formula	case	functional	remark	enthalpy of mixing from the two-dimensional end members CrBr3 and VBr3 of the same structure type [meV per atom]
CrVBr6	sheet	DFT-PBE	doubtful: the cell and its end members may not have kept one structure	11.94